Calculated properties

compound  space group  system  theory  mean nearest-neighbour distance [Å]  slab thickness d between the centres of the outermost atoms [Å]  shortest interatomic distance d_min [Å]
AuV5  Cmmm  (100)-oriented surface, d_slab = 4.4 Å  DFT (r2SCAN)  2.474  4.006  2.411